Computed values

SSb2SeTe (P1, triclinic)
functional: r²SCAN+D3(BJ)
lattice parameter a: 4.063 Å
lattice constant b: 10.34 Å
unit-cell edge length c: 10.68 Å

Cd6STe6Zn (P1, triclinic), Cd-site Ga (site 3 of 6), 1 of 12 replaced
functional: r²SCAN+D3(BJ)
calculated widest gap in the density of states around E_F: 0.889 eV
calculated ε(lowest unoccupied) − ε(highest occupied): 0.000 eV

As2CaO8V (C2/m, monoclinic), (1 0 0) surface, 8.0 Å thin film
functional: r²SCAN
remark: doubtful: it includes the strain energy of another functional's geometry
surface energy γ: 0.98 J/m2

GeO6ScTa (P42nm, tetragonal)
functional: SevenNet-0 (machine-learned potential)
remark: without LO-TO splitting
highest Γ-point phonon frequency: 786 cm^-1

ZnPbF6 (R-3), (10-10) surface, 4.6 Å film
functional: LDA
calculated lowest direct band-gap energy E_dir: 0.249 eV

In3Na (Pm-3m, cubic), neutral In vacancy defect, calculated in a cell of 32 atoms
functional: r²SCAN
mean radial displacement of the defect's first coordination shell (positive outward): -0.022 Å
largest host-atom relaxation distance: 0.199 Å

Ru3Co2Cu (Amm2), (010) surface, 6.6 Å film
functional: GGA-PBEsol
density of states within about 0.2 eV of the Fermi energy: 1.386 states/eV per atom
spin polarisation of the electronic states near the Fermi level: 3.33 %
maximum atom-resolved spin moment: 1.644 μB

Bi2ClS4Sc (C2/m, monoclinic), (0 1 0) surface, 5.9 Å thin film
functional: HSE
average nearest-neighbor distance ⟨d_NN⟩: 2.530 Å
height difference between the highest and lowest nuclei in the film: 4.189 Å
closest atom–atom distance: 2.367 Å